DFT results

formula & space group & system & method & remark & formation energy [eV] \\
\hline
CaTi2O4-type FeCr2O4 & - & neutral interstitial H, 42 atoms per supercell, pure elements as reference & r²SCAN & doubtful: it includes the strain energy of another functional's geometry & 1.6 \\
tetragonal Cs2InCl5 & #107 & neutral Cl vacancy defect (5-fold site), 32 atoms per supercell, pure elements as reference & WC & doubtful: it includes the strain energy of another functional's geometry & 3.0 \\
monoclinic Cd2HgTe3 & #8 & neutral Cd vacancy defect (site 2 of 4), 36 atoms per supercell, pure elements as reference & r²SCAN & - & 2.7 \\
AlB2As3 & P3m1 & neutral As-on-Al antisite, 54-atom cell, from the pure elements & TPSS & doubtful: it includes the strain energy of another functional's geometry & 2.0 \\
orthorhombic ZrPdSb & #62 & neutral Pd on the Zr site, 24 atoms per supercell, pure elements as reference & PET-MAD-S 1.6 (machine-learned potential) & - & 1.4 \\
Ga7P3As3Sb & Cm & neutral As interstitial, 42-atom cell, from the pure elements & HSE06 & doubtful: it includes the strain energy of another functional's geometry & 3.4 \\
orthorhombic ordered In1.5Ga1.5S4 & #44 & neutral In vacancy defect (4-fold site), 28 atoms per supercell, pure elements as reference & HSE06 & doubtful: it includes the strain energy of another functional's geometry & -1.1 \\
tetragonal Zr4NiGe & #97 & neutral Ge vacancy defect, 24 atoms per supercell, pure elements as reference & HSE06 & doubtful: it includes the strain energy of another functional's geometry & 3.7 \\